crystal & system & theory & calculated E$_{gap}$ [eV] & lab value \\
\hline
chalcopyrite FeCuS$_2$ & r²SCAN-relaxed geometry & r2SCANh & 1.3 & band gap 0.53 eV (chalcopyrite) \\